Computed values

| Crystal | Case | Method | Remark | Result |
|---|---|---|---|---|
| bare m-ZrO₂(-111) surface | surface Zr atom (bonded to 5 O, and to 2 F of the adsorbate; 0.7 Å below the adsorbate-free surface's top heavy atom; one of 2 alike) beside reacted F2 (split into 2 × F (on Zr)), coverage 0.75 × 10¹⁴ cm⁻² | HSE06 ΔSCF on r2SCAN+rVV10 geometries | its lab check passed, but had no case like this; other products may be lower; less sure for a transition metal in a compound | core-level Zr 3d5/2 binding-energy shift (relative to the substrate's own line) 0.59 eV |
| amorphous SiO2 with 4.1 Si-CH3 per nm² | Zr atom (in a molecule with no bond to the surface; bonded to 4 N) of intact adsorbed Zr(NMe2)4, coverage 0.69 per nm² | r2SCAN ΔSCF on r2SCAN+rVV10 geometries | not checked against measurements; one small patch, and a learned potential made the glass; less sure for a transition metal in a compound | core-level Zr 3d5/2 binding-energy shift (relative to Zr bonded to 4 N in gaseous Zr(NMe2)4) -0.67 eV; initial-state part of the Zr 3d5/2 shift (relative to Zr bonded to 4 N in gaseous Zr(NMe2)4) -0.10 eV; final-state (screening) part of the Zr 3d5/2 shift (relative to Zr bonded to 4 N in gaseous Zr(NMe2)4) -0.57 eV |
| amorphous Al₂O₃ surface at a coverage of 7.2 F atoms per nm² | Zr atom (bonded to 4 Cl, and to F and O of the surface) of intact adsorbed ZrCl4, coverage 0.90 × 10¹⁴ cm⁻² | HSE06 ΔSCF on r2SCAN+rVV10 geometries | not checked against measurements; one small patch, and a learned potential made the glass; the surface is metastable, as it has a lower form; a bond of the surface opens; less sure for a transition metal in a compound | core-level Zr 3d5/2 binding-energy shift (relative to Zr bonded to 4 Cl in gaseous ZrCl4) -0.48 eV |
| Si(100)-(2×1) slab with one OH at the same end of every dimer in a row and one H at the opposite end | Zr atom (bonded to 4 N, and to O of the surface) of intact adsorbed Zr(NMe2)4, coverage 0.85 × 10¹⁴ cm⁻² | HSE06 ΔSCF on r2SCAN+rVV10 geometries | not checked against measurements; at best metastable, as a reacted form is lower; less sure for a transition metal in a compound | core-level Zr 3d5/2 binding-energy shift (relative to Zr bonded to 4 N in gaseous Zr(NMe2)4) -0.51 eV |